Calculated properties

The reaction SiH2Cl2(g) → SiH2Cl* + Cl* (dissociative adsorption) at two bonded surface atoms (bare Si and bare Si) on Si(110) surface with all other surface sites capped by H (1.25 nm² surface cell) was studied in transition-state theory on HSE06-D3(BJ)//r2SCAN+rVV10 (remark: r2SCAN+rVV10 missed its lab check on barriers), where its log10 of the reaction rate per free site in s⁻¹ from the gas at 1 Torr and 400 °C equals 4.0, its log10 of the reaction rate per free site in s⁻¹ from the gas at 1 Torr and 600 °C equals 3.4, its log10 of the reaction rate per free site in s⁻¹ from the gas at 1 Torr and 800 °C equals 3.0 and its log10 of the reaction rate per free site in s⁻¹ from the gas at 1 Torr and 1000 °C equals 2.8.
The reaction SiCl4(g) → SiCl3* + Cl* (dissociative adsorption) at the two atoms of one dimer (bare Ge and bare Ge) on otherwise H-covered Si(001)-2×1 (2.36 nm² cell) was studied in transition-state theory on r2SCAN+rVV10 (remark: this method missed its lab check on barriers), where its log10 of the reaction rate per free site in s⁻¹ from the gas at 1 Torr and 400 °C equals 0.1, its log10 of the reaction rate per free site in s⁻¹ from the gas at 1 Torr and 600 °C equals 0.5, its log10 of the reaction rate per free site in s⁻¹ from the gas at 1 Torr and 800 °C equals 0.8, its log10 of the reaction rate per free site in s⁻¹ from the gas at 1 Torr and 1000 °C equals 1.0, its common logarithm of the rate constant in s⁻¹ for the adsorbed reactant to cross the barrier at 400 °C equals 8.0 and its common logarithm of the rate constant in s⁻¹ for the adsorbed reactant to cross the barrier at 600 °C equals 8.9.
The reaction H2(g) + Br* → H* + HBr(g) (exchange with a surface group; the two bonds swap partners) at a surface Ge atom on Ge(001)-2x1:Br (2.56 nm² surface cell) was studied in transition-state theory on HSE06-D3(BJ)//r2SCAN+rVV10 (remark: not checked against measurements), where its log10 of the reaction rate per free site in s⁻¹ from the gas at 1 Torr and 300 °C equals -11.5, its log10 of the reaction rate per free site in s⁻¹ from the gas at 1 Torr and 400 °C equals -9.2 and its log10 of the reaction rate per free site in s⁻¹ from the gas at 1 Torr and 500 °C equals -7.5.
The etch step H(g) → H (on its neighbour O), with none of the surface's bonds parted (the first reaction of H• near the Si-O back bond of (*O)2(*S)SiF; S in place of one of the site's O neighbours) on α-cristobalite SiO2(101) with 4.9 single silanols per nm² (1.63 nm² cell) was studied in transition-state theory on RPBE//r2SCAN+rVV10 (remark: r2SCAN+rVV10 missed its lab check on barriers; another bond may react more easily; semilocal DFT tends to lower or remove radicals' barriers), where its log10 of the reaction rate per free site (s⁻¹) from the gas at 1 Torr and 25 °C equals -21.0, its log10 of the reaction rate per free site (s⁻¹) from the gas at 1 Torr and 250 °C equals -9.8 and its log10 of the reaction rate per free site (s⁻¹) from the gas at 1 Torr and 600 °C equals -3.9.
Within transition-state theory on HSE06-D3(BJ)//r2SCAN+rVV10, the reaction SiCl3CH3(g) → SiCl2CH3* + Cl* (dissociative adsorption; SiCl2CH3 goes to the C atom and Cl to the Si atom) at an atom of a step's edge and a top atom bonded to it (bare C and bare Si) on otherwise H-covered 4H-SiC(0001) with bilayer steps (2.62 nm² cell) (remark: r2SCAN+rVV10 missed its lab check on barriers) is found to have a log10 of the reaction rate per free site in s⁻¹ from the gas at 1 Torr and 1100 °C of 2.3, a log10 of the reaction rate per free site in s⁻¹ from the gas at 1 Torr and 1350 °C of 2.1, a log10 of the reaction rate per free site in s⁻¹ from the gas at 1 Torr and 1600 °C of 2.0, a common logarithm of the rate constant in s⁻¹ for the adsorbed reactant to cross the barrier at 1100 °C of 10.8, a common logarithm of the rate constant in s⁻¹ for the adsorbed reactant to cross the barrier at 1350 °C of 10.9 and a common logarithm of the rate constant in s⁻¹ for the adsorbed reactant to cross the barrier at 1600 °C of 11.1.
The etch step CH3Cl(g) → CH3 (on 1 O) + Cl (on 1 W) (CH3Cl breaking its C-Cl bond) on bare monoclinic WO3(001) (1.08 nm² cell) was studied in transition-state theory on HSE06-D3(BJ)//r2SCAN+rVV10 (remark: not checked against measurements), where its log10 of the reaction rate per free site (s⁻¹) from the gas at 1 Torr and 25 °C equals -24.7, its log10 of the reaction rate per free site (s⁻¹) from the gas at 1 Torr and 250 °C equals -13.6, its log10 of the reaction rate per free site (s⁻¹) from the gas at 1 Torr and 600 °C equals -7.5, its lg(k/s⁻¹) at 25 °C, reactant already adsorbed equals -24.1, its lg(k/s⁻¹) at 250 °C, reactant already adsorbed equals -8.6 and its lg(k/s⁻¹) at 600 °C, reactant already adsorbed equals -0.4.
The etch step (*N)2(*NH)SiH + HF(g) → (*N)2(*NH)SiF + H2(g) (HF replacing H) on β-Si3N4(0001) (NH2: 6.0 nm⁻², NH: 6.0 nm⁻²) (1.50 nm² surface cell) was studied in transition-state theory on HSE06-D3(BJ)//r2SCAN+rVV10 with a CCSD(T) cluster correction (remark: r2SCAN+rVV10 missed its lab check on barriers), where its log10 of the reaction rate per free site in s⁻¹ from the gas phase at 1 Torr and 25 °C equals -19.3, its log10 of the reaction rate per free site in s⁻¹ from the gas phase at 1 Torr and 250 °C equals -9.8, its log10 of the reaction rate per free site in s⁻¹ from the gas phase at 1 Torr and 600 °C equals -4.6, its log10 of the rate constant in s⁻¹ for passage from the adsorbed state through the TS at 25 °C equals -16.1, its log10 of the rate constant in s⁻¹ for passage from the adsorbed state through the TS at 250 °C equals -3.7 and its log10 of the rate constant in s⁻¹ for passage from the adsorbed state through the TS at 600 °C equals 3.0.